Calculated properties

Task: estimate the PET-OMat-S (machine-learned potential) result for CuCdMgO3 in Cmcm, No. 63 (remark: without LO-TO splitting).
Answer: highest zone-center phonon frequency 591 cm⁻¹

Q: What does MACE-MPA-0 (machine-learned potential) give for BaAg2O2 in I41/amd (on the lattice of SrAg2O2) (remark: without LO-TO splitting)?
A: The highest zone-center phonon frequency is 564 cm⁻¹.

Task: estimate the PBE result for cubic Ca2Ge (+1.5% biaxial strain parallel to (001)) (remark: without LO-TO splitting).
Answer: highest zone-center phonon frequency 187 cm⁻¹

Q: What does SevenNet-l3i5 (machine-learned potential) give for PbCdAg2 in Pmm2, No. 25 (remark: without LO-TO splitting)?
A: The highest zone-center phonon frequency is 119 cm⁻¹.